Q: What does r2SCAN+rVV10 give for Ni9Pt2Mn (P-3m1) (remark: doubtful: it includes the strain energy of another functional's geometry)?
A: The energy of mixing from MnNi3 and PtNi3 in the Pm-3m structure is -3.768 meV/atom.